Calculated properties

| crystal | symmetry | method | result |
|---|---|---|---|
| Cs<sub>2</sub>Mn(SeO<sub>4</sub>)<sub>2</sub>·6H<sub>2</sub>O | P2<sub>1</sub>/c | r²SCAN+U shifted to the HSE06 gap | refractive index for 589 nm light polarised at an angle of 29° to the a-axis 1.56; RI at 589 nm (along b) 1.57; 589 nm refractive index for polarization 12° off the c-axis 1.58 |
| LaMnTeO<sub>6</sub> | C2/c | r²SCAN+U shifted to the HSE06 gap | 589 nm refractive index for polarization 32° off the c-axis 1.90; refractive index for 589 nm light polarised at an angle of 34° to the a-axis 1.99; RI at 589 nm (along b) 2.05 |